{"compound": "(0001) InZr2N MAX phase surface", "method": "the study of adsorption in HSE06 (starting from r2SCAN's structures)", "HSE06 ΔE_ads(H) [eV]": -1.604}
{"compound": "(010) AlGaTe3 surface", "space_group": "Cc, No. 9", "method": "the study of adsorption in HSE06 (starting from r2SCAN+rVV10's structures)", "HSE06 ΔE_ads(H) [eV]": 0.54}
{"compound": "wolframite-type MnMoO4", "space_group": "P2/c", "system": "(010) surface", "method": "the study of adsorption in HSE06 (starting from r2SCAN's structures)", "HSE06 ΔE_ads(H) [eV]": -0.21}
{"compound": "(010) ScTe5 surface", "space_group": "Cmcm, No. 63", "method": "the study of adsorption in HSE06 (starting from r2SCAN+rVV10's structures)", "HSE06 ΔE_ads(H) [eV]": 0.51}
{"compound": "(110) Ru4CaB4 surface", "space_group": "P4_2/n, No. 86", "method": "the study of adsorption in HSE06 (starting from r2SCAN's structures)", "HSE06 ΔE_ads(H) [eV]": -0.905}
{"compound": "(001) Co2Si-type Sr2Ge surface", "method": "the study of adsorption in HSE06 (starting from r2SCAN's structures)", "remark": "at this coverage", "HSE06 ΔE_ads(H) [eV]": 0.00}
{"compound": "(110) CuBC4N4 surface", "space_group": "P-43m, No. 215", "method": "the study of adsorption in HSE06 (starting from r2SCAN's structures)", "HSE06 ΔE_ads(H) [eV]": 0.89}
{"compound": "(100) WV4Ti surface", "space_group": "F-43m, No. 216", "method": "the study of adsorption in HSE06 (starting from r2SCAN's structures)", "HSE06 ΔE_ads(H) [eV]": -1.33}
{"compound": "In6TeO12", "space_group": "R-3", "system": "(0001) surface", "method": "the study of adsorption in HSE06 (starting from r2SCAN's structures)", "remark": "at this coverage", "HSE06 ΔE_ads(H) [eV]": -0.25}
{"compound": "(10-11) Pd3S2 surface", "space_group": "R32, No. 155", "method": "the study of adsorption in HSE06 (starting from r2SCAN's structures)", "HSE06 ΔE_ads(H) [eV]": -0.22, "HSE06 ΔE_ads(S) [eV]": 0.224, "hydrogen adsorption energy minus sulfur adsorption energy with the HSE06 hybrid functional [eV]": -0.44}
{"compound": "(1110) Cd5OS4 surface", "space_group": "I-4m2, No. 119", "method": "the study of adsorption in HSE06 (starting from r2SCAN's structures)", "remark": "at this coverage", "HSE06 ΔE_ads(H) [eV]": -0.32}
{"compound": "(100) La2PbTe4 surface", "space_group": "I-42d, No. 122", "method": "the study of adsorption in HSE06 (starting from r2SCAN+rVV10's structures)", "remark": "at this coverage", "HSE06 ΔE_ads(H) [eV]": 1.33}